Simulation summary

Ti3Sn in Cmcm, (001) surface, 7.1 Å film
functional: DFT (PBE)
work function: 4.20 eV